DFT results

When an F atom (bonded to Si of the surface; one of 2 alike) of reacted SF6 (split into F4S (with no bond to the surface) and 2 × F (on Si)) on hydrogen-passivated Si(100)-2×1 surface with a single H on every dimer atom (coverage = 0.85/nm2) is calculated with HSE06 ΔSCF on r2SCAN+rVV10 geometries (remark: its lab check passed, but had no case like this; other products may be lower), the F 1s XPS binding energy referred to the vacuum level of the surface before adsorption and calibrated to a single measured peak is 690.66 eV.